Computed values

Q: What does HSEsol give for Al2In3Sb5 (Imm2, #44)?
A: The calculated band gap is 1.05 eV.

Task: estimate the GW (G₀W₀@PBEsol) result for full-Heusler AlFe2Nb (Fm-3m, #225) (remark: doubtful: the step to a band edge, which was taken from another method's bands, may not hold here).
Answer: calculated band gap 0.25 eV